Task: estimate the GGA-PBEsol result for cubic GaTc2Ti (Fm-3m).
Answer: shear modulus 68 GPa and tensile modulus 186 GPa

Q: What does r2SCAN meta-GGA give for hexagonal NdN (P63/mmc) (remark: 4f moments left out)?
A: The net magnetization is 0.00 μB per atom.
In the lab, NdN (NaCl type, Fm-3m) shows a saturation moment per atom of 1.55 μB (0 K).

Task: estimate the an independent-particle absorption spectrum (r2SCAN, shifted to HSE06's gap) result for CuHgSeI (Pmma).
Answer: computed blueshift of the optical absorption onset from the electronic band gap 0.12 eV, birefringence Δn at 589 nm 0.582 and refractive index n (λ = 589 nm) 3.09

Q: What does Meep, on r2SCAN+rVV10 with the gap of HSE06 give for orthorhombic ordered In0.8Ga0.2N (Cmc21)?
A: The ER of the wire-grid polarizer (WGP) at 193 nm is 42.7 dB and the wire-grid transmission for the passed polarisation at 193 nm is 27 %.

Q: What does r2SCAN meta-GGA give for rhombohedral NiFe3BaP12 (R-3)?
A: The heat of formation is -0.50 eV/atom.

Task: estimate the r2SCAN meta-GGA result for tetragonal In2Cu2Pd5 (P42/mnm) (spin-orbit: if heavy).
Answer: electrical resistivity due to phonon scattering at 300 K in the direction of highest conductivity (r²SCAN plus any spin-orbit coupling correction) 5.03 uOhm cm, resistivity anisotropy ρ_max/ρ_min (r2SCAN, with any spin-orbit correction) 1.49, electrical resistivity due to phonon scattering at 77 K in the Ziman approximation, using r2SCAN with any correction for spin-orbit interaction 1.17 uOhm cm, phonon-limited TCR at 300 K (r2SCAN, including any SOC correction) 0.352 % per K, τ_Drude(300 K) 26.7 fs and Drude plasma frequency calculated with r2SCAN 5.33 eV

Task: estimate the HSE06 hybrid DFT result for Mg4GeSe5 (I4/m).
Answer: computed band gap E_g 1.55 eV

Q: What does r2SCAN meta-GGA give for tetragonal AlCuSi2As4 (P-42c)?
A: The high-frequency dielectric constant ε_∞ (r2SCAN) is 12.53.

Task: estimate the r2SCAN meta-GGA result for rhombohedral MoLiN2 (R3m).
Answer: V/N 9.7 Å^3/atom

Q: What does r2SCAN meta-GGA give for monoclinic Ta2Hf2O9 (C2/c)?
A: The B_0 is 160 GPa.

Q: What does r2SCAN meta-GGA give for tetragonal NiGe2O6 (P42/mnm) (temperature: 300)?
A: The LTC in the direction of easiest heat flow at 300 K from the phonon Boltzmann equation at the r2SCAN level is 43.89 W/m-K, the r2SCAN-BTE orientationally averaged lattice thermal conductivity at 300 K in the isotopically pure limit is 37.89 W/m-K, the relative weight of four-phonon processes in the scattering of heat-conducting phonons at 300 K (r2SCAN Boltzmann transport) is 4.3 %, the phonon mean free path at which the normalized cumulative κ_L reaches 0.5 (BTE with r2SCAN, T = 300 K) is 80.7 nm, the aa component of the lattice thermal conductivity tensor at 300 K (BTE with r2SCAN force constants) is 31.60 W/m-K and the phonon thermal conductivity along b at 300 K from r²SCAN Boltzmann transport calculations is 31.60 W/m-K.

Task: estimate the HSE06, with r2SCAN's spin-orbit correction result for orthorhombic BiSbSe3 (Pnma).
Answer: computed photodiode band gap 1.00 eV

Q: What does r2SCAN+rVV10 give for the (11-21) surface of Rh3AlBi2 (P-62m)?
A: The surface energy per unit area is 0.95 J/m2.

Q: What does r2SCAN+rVV10 give for the tetragonal SnCo2Ti2Te (112) surface (P-4m2) (NSP calculation)?
A: The valence band maximum below the vacuum level is 4.32 eV.

Task: estimate the r2SCAN+rVV10 result for the (110) surface of MgTe (F-43m).
Answer: surface energy per unit area 0.47 J/m2

Task: estimate the r2SCAN meta-GGA result for orthorhombic Ta3CaO6 (Immm).
Answer: V/N 12.0 Å^3/atom

Task: estimate the G0W0 from r2SCAN result for CaN4 (P4/mbm).
Answer: G0W0 band narrowing at the Fermi level (r2SCAN starting point) 7 %, r2SCAN+G0W0 occupied QP bandwidth 1.55 eV and G_0W_0(r²SCAN) QP spectral weight Z at the Fermi energy 0.55

Task: estimate the r2SCAN meta-GGA result for cubic Al16Cu12Li (I-43m).
Answer: heat of formation -0.14 eV/atom

Task: estimate the r2SCAN meta-GGA result for the orthorhombic SnZnP2 (210) surface (Pna21) (remark: may be polar).
Answer: surface energy per unit area 0.78 J/m2

Q: What does r2SCAN+U with the gap of HSE06, with independent particles give for cubic Ta2Ti2Cu3O12 (Pn-3) (gap: HSE06, wavelength: 193, period: 100, width: 30, height: 200)?
A: The film n at 193 nm is 2.19 and the imaginary part of the film's refractive index at 193 nm is 1.16.

Task: estimate the strained cells' stresses (r2SCAN+rVV10) result for tetragonal Sr4Sb2Te (I-42d) (temperature: 300, bands: hse06, carriers: electrons, doping: 19).
Answer: P-wave modulus (AMSET input) 67 GPa

Q: What does r2SCAN meta-GGA give for the (011) surface of MnP-type PtGe (Pnma)?
A: The surface energy per unit area is 0.95 J/m2.

Task: estimate the GGA-PBEsol result for cubic MgBiY3Se3 (Pm-3m).
Answer: B_0 67 GPa

Task: estimate the r2SCAN meta-GGA result for monoclinic Sc3Te2S2 (C2/m).
Answer: mass density 4.52 g cm⁻³, ΔE vs. competing phases 51 meV/atom, E_coh 5.00 eV/atom and N(E_F) 0.30 per eV per atom

Q: What does r2SCAN+rVV10 give for rhombohedral Ta2SnIn2O6 (R-3)?
A: The V/N is 16.0 Å^3/atom.

Q: What does rev-vdW-DF2 give for rhombohedral BiTe4 (R-3m)?
A: The V/N is 33.2 Å^3/atom.

Task: estimate the HSE06 hybrid DFT result for rhombohedral CrBS3 (R-3c).
Answer: computed band gap E_g 1.24 eV

Task: estimate the r2SCAN meta-GGA result for rhombohedral Be8Al2SiO14BF (R3m).
Answer: mass density 3.06 g cm⁻³ and E_coh 6.18 eV/atom

Task: estimate the r2SCAN meta-GGA result for rhombohedral Tl3IO6 (R3).
Answer: heat of formation -0.62 eV/atom

Task: estimate the r2SCAN meta-GGA result for the orthorhombic V2O5 (001) surface (Pmmn).
Answer: valence band maximum below the vacuum level 9.08 eV

Q: What does r2SCAN meta-GGA give for hexagonal Hf2ScN3 (P63/mmc)?
A: The computed band gap E_g is 0.00 eV.

Task: estimate the HSE06 hybrid DFT result for orthorhombic SiC (Pbca).
Answer: computed smallest valence-to-conduction band separation at the same k-point 3.95 eV, mass density 3.10 g cm⁻³ and ΔE vs. competing phases 95 meV/atom
Experimentally, SiC (2H wurtzite, P63mc) has a density of 3.2 g/cm³ (single crystal, X-ray density, X-ray diffraction). Experimentally, SiC (cubic, F-43m) has a smallest direct gap of 6.0 eV (300 K).